First-principles data

formula	case	theory	substitutional energy [eV]
cadmium telluride CdTe	Mo incorporated on the Cd sublattice, on 1 of 16 sublattice sites	SevenNet-l3i5 (machine-learned potential)	3.38